| crystal | space group | theory | formation energy [eV per atom] |
|---|---|---|---|
| Y2TiIr3 | P4/mmm | DFT-LDA | -0.8 |